[r2SCAN+rVV10] Ba1 Dy2 S4 (Pnma, orthorhombic), temp. 300 K: median speed (heat carriers along the best direction) = 1.8 km/s, median lifetime (heat carriers along the best direction) = 12 ps
[r2SCAN and r2SCAN+rVV10] Cs2 Ge1 S4 (C2/m, monoclinic): electronic permittivity = 3.68, ionic permittivity = 2.61, refractive index = 1.92, birefringence = 0.175, reflectance below the gap = 0.099, electronic polarisability = 25.0 Å³ per formula unit